DFT results

## gallium(III) iodate in P63, #173, H interstitial
r2SCAN with HSE06 band edges results
no-phonon line energy for hole trapping by the defect in charge state -1: 3.14 eV
Franck–Condon relaxation energy on hole trapping by the -1 charge state: 1.03 eV
average phonon energy ⟨ħω⟩ for hole trapping at a defect of charge -1: 49 meV
crossing-point barrier for nonradiative multiphonon hole capture by the center in charge state -1: 1.09 eV
PL band maximum ħω_max for radiative capture of a VBM hole in charge state -1: 2.11 eV
luminescence band width at room temperature for capture of a hole by the defect with charge -1: 0.61 eV

## Ir3Si in I4/mcm, dilute Sr solute
r²SCAN results
remark: it replaces Ir; with a chemical potential of 0.0 eV for the replaced atom
dissolution energy from the elemental solute: 2.92 eV

## Ca3Mn2O7 in Cmc21, (100) surface, ending in O over Ca
r2SCAN+U results
magnetic moment within the atomic spheres of the uppermost Mn atoms: 2.53 μ_B

## platinum (110) surface in Fm-3m, #225, Pt-terminated, with Pt beneath
r²SCAN results
surface energy per unit area: 2.11 J m⁻²
measured: Pt (Fm-3m): mean surface energy 2.28 J/m² (solid at melting point)

## NaLi3SiO4 in I41/a, Li on Na's site, in the growth that favours it most
r2SCAN with HSE06 band edges results
formation energy with the Fermi level at midgap: 0.30 eV

## MgZr2Ag (101) surface in P4mm, #99, terminated by a half-occupied layer of Zr, with Ag beneath
r²SCAN results
work function φ: 3.67 eV

## zincblende Ge0.5Si0.5 (111) surface in F-43m, #216, Si-terminated, with Ge beneath, from the bulk band edges
HSE results
VBM depth below vacuum: 5.19 eV

## YPt2B in P6222, (10-10) surface, ending in half a plane of YB over 2 Pt
r²SCAN results
isotropic surface stress f (tensile positive): 1.6 N/m

## aluminium antimonide in F-43m, #216, Al/Sb site exchange, charge: 0
r2SCAN+rVV10 results
ΔE for site exchange of a nearby atom pair: 2.64 eV

## CdBeTe2 in I-42d, #122, small electron polaron
r2SCAN+rVV10 results
remark: no self-trapped carrier was found
self-trapping energy: 0.00 eV

## Ag2NiRhF8 (10-1) surface in P2/m, #10, terminated by 2 F, with 2 F and Ag2NiRh beneath
r²SCAN results
vertical relaxation of surface fluorine (negative towards the centre of the slab): -0.01 Å

## caesium hexafluorobismuthate in R-3, #148, F self-interstitial
r2SCAN with HSE06 band edges results
number of unpaired electrons in the +1 charge state: 0.00
number of unpaired electrons in the 0 charge state: 1
number of unpaired electrons in the -1 charge state: 0.00

## double perovskite Sr2ZnMoO6 in I4/m, #87, Mo antisite on the Zn site, defect formation energy minimized over growth conditions
r2SCAN with HSE06 band edges results
remark: further charges may be stable
E_f(q = +4, E_F = E_VBM): -12.74 eV
E_f(q = +2, E_F = E_VBM): -6.05 eV
E_f(q = +1, E_F = E_VBM): -2.85 eV

## Sr2YAlTe5 in Cmc21, #36, Mg atom occupying an Al lattice site
r2SCAN+rVV10 with HSE06 band edges results
(0/+1) thermodynamic transition level above the valence band edge: 0.17 eV
(0/+1) thermodynamic transition level below the conduction band edge: 1.60 eV
(-1/0) thermodynamic transition level above the valence band edge: 0.17 eV
(-1/0) thermodynamic transition level below the conduction band edge: 1.59 eV

## Ce3B2N4 (001) surface in Immm, #71, Ce-terminated, with 2 N beneath
r²SCAN results
isotropic surface stress f (tensile positive): 0.8 N/m

## (pentafluorophenyl)silver(I) in Cmcm, #63, vacancy on the C sublattice, 4c site (0, 0.4, 0.25), most favorable growth conditions for this defect
r2SCAN+rVV10 with HSE06 band edges results
remark: further charges may be stable
E_f(q = +1, E_F = E_VBM): 2.55 eV
E_f(q = 0, E_F = E_VBM): 2.45 eV
E_f(q = -1, E_F = E_VBM): 4.57 eV
E_f(q = -2, E_F = E_VBM): 8.11 eV